First-principles data

compound & system & method & remark & formation energy at the Fermi energy of the electrode, using the O$_{2}$ molecule as the chemical potential reference [eV] & scavenging energy of this site's O into the electrode onto an inner N site, the displaced N moving towards or into the interface (negative if favorable) [eV] & reaction energy for O scavenging from this site by an existing N vacancy in the electrode (negative = exothermic) [eV] & energy to move O from this site to the nearer interface (negative if favorable) [eV] \\
\hline
O vacancy in a stack of monoclinic HfO$_{2}$(010) sandwiched between TiN(001) electrodes & within the monoclinic HfO$_{2}$ layer, d = 4.2 Å from the electrode's outermost plane, interface 2, 3 Hf neighbours, 9.4×10¹³ cm^-2 & r2SCAN & one site in one model; includes another atom's leaving its site; not checked against measurements & 6.33 & 6.42 & 1.76 & 0.45 \\